Simulation summary

HSE06 gives a (001) slab of silver chloride (≈11-Å-thick layer) an EA of 3.82 eV.
PBE+D3 predicts that a 2D sheet of rhombohedral Bi2Te2Se (space group R3m) (1L nanosheet) (remark: doubtful) has an EA of 4.68 eV.
PBEsol gives the (100) surface plane of tetragonal Cd3SeTe2 (space group I-4m2) (6.7 Å thick) an EA of 3.95 eV.
HSEsol predicts that the (11-20) surface of Ga3PAsSb (space group P3m1) (8.1 Å film) has an EA of 3.91 eV.
PBEsol predicts that the (001) surface of NaMgF3 (space group Pnma) (5.4 Å film) has an EA of 2.06 eV.
HSE06 gives a 2D sheet of platinum disulfide (at an in-plane biaxial strain of +2%) an EA of 4.36 eV.
PBE+D3(BJ) gives a sheet of WSSe (space group R3m) (1 layer) (remark: doubtful) an EA of 3.24 eV.
LAK predicts that a (11-20) film of ScAlN2 (about 8 Å thick ({110} on the underlying cubic axes)) has an EA of 2.67 eV.
r2SCAN+D3(BJ)-ATM predicts that the (10-10) surface plane of 2H-CuGaO2 (space group P6_3/mmc) (5.2 Å thick) has an EA of 3.99 eV.
LDA predicts that the (010) surface of Mg2CdHg2S2Te3 (space group Cm) (4.4 Å film) has an EA of 3.86 eV.
r2SCAN predicts that a 2D sheet of Bi5SbSe9 (remark: doubtful) has an EA of 4.98 eV.
rSCAN predicts that the (111) surface plane of cubic cesium tellurium chloride (space group Fm-3m) (17.4 Å thick) has an EA of 3.47 eV.
PBEsol gives a 2D sheet of InSb3Te6 (remark: doubtful) an EA of 4.69 eV.
r2SCAN predicts that a 2D sheet of rhombohedral BiSbSe3 (space group R3m) (2L) (remark: doubtful) has an EA of 4.90 eV.
LDA predicts that a 2D sheet of trigonal GaInSSe (space group P3m1) (1L nanosheet) (remark: doubtful) has an EA of 4.74 eV.
HSE06@PBE gives the (11-20) surface of In2AlP2As (space group P3m1) (4.2 Å film) an EA of 3.33 eV.